{"formula": "4H-SiC", "sg": "#186", "case": "boron-hydrogen pair (B_C–H_i), 4H polytype, charge -1, spin 1/2, on the quasi-cubic site of C, about Cs symmetry, nucleus: Si with 1 H at 1.70 Å, 3 C at 1.87 to 1.89 Å and 1 B at 1.99 Å, 1.7 Å from the atom with the most spin", "xc": "r2SCAN on HSE06 geometries", "remark": "this charge is never the stable one", "integrated spin magnetization in the atom's Voronoi volume [electrons]": 0.054}
{"formula": "c-Si", "case": "arsenic-platinum pair (As_Si–Pt_Si), charge -1, spin 1, about C3v symmetry, nucleus: Si with 4 Si at 2.36 to 2.37 Å, 3.8 Å from the atom with the most spin, mean of 6 alike", "xc": "PBEsol on HSE06 geometries", "remark": "the ground state is unsure; sensitive to the k-mesh", "integrated spin magnetization in the atom's Voronoi volume [electrons]": 0.034}